Ge7TaTe16 [I-4] was studied in r²SCAN+rVV10, where its shear modulus G equals 10 GPa and its tensile modulus equals 26 GPa.

Within DFT-r2SCAN, the Na2Zn3(013) surface [Immm] is found to have an electron work function of 3.30 eV.

trigonal Ti2C [R-3m] (nonmagnetic calculation) was studied in DFT-r2SCAN, where its V/N equals 13.2 Å3/atom.

LaIr2In7 [I4/mmm] was studied in DFT-r2SCAN, where its volumetric mass density equals 9.37 g/cm^3, its energy relative to the most stable decomposition products equals 29 meV per atom, its cohesion energy equals 3.92 eV atom⁻¹ and its electronic DOS g(E_F) equals 0.52 per eV per atom.